| formula | symmetry | method | result |
|---|---|---|---|
| ZnNa2O2 | P21/c, monoclinic | r2SCAN | Na-projected ⟨ωph⟩ 202 cm^-1; Zn-projected ⟨ωph⟩ 188 cm^-1; O-projected ⟨ωph⟩ 363 cm^-1 |
| HAsTeO5 | P21/c, monoclinic | r²SCAN+rVV10 | H-projected ⟨ωph⟩ 1561 cm^-1; As-projected ⟨ωph⟩ 318 cm^-1; Te-projected ⟨ωph⟩ 176 cm^-1; O-projected ⟨ωph⟩ 445 cm^-1 |
| double perovskite ReCoBa2O6 | - | r²SCAN+U | phonon band center 285 cm^-1; first-moment Debye temperature 547 K; maximum phonon gap width Δω_max 26 cm^-1; zero-point vibrational energy 53.0 meV per atom; constant-volume specific heat capacity at 298 K 0.337 J/(g K) |
| FeCoP | Pnma | r2SCAN | Fe-projected ⟨ωph⟩ 201 cm^-1; Co-projected ⟨ωph⟩ 261 cm^-1; P-projected ⟨ωph⟩ 360 cm^-1 |